DFT results

Calculations on an O vacancy with 2 N in place of 2 O beside it near the interface of amorphous SiO2 on amorphous InGaZnO4 (6.4 Å into the amorphous InGaZnO4 from interface 1) with HSE06 hybrid DFT (remark: one site in one model; a metastable level; the glass itself may hold the carrier; a nearby site is lower; a lower state of another sort isn't counted; includes a wider rearrangement of the stack; an unsure charge correction; this method missed its lab check) yield a transition level above valence band of amorphous InGaZnO4 (+4/+3) of 0.98 eV.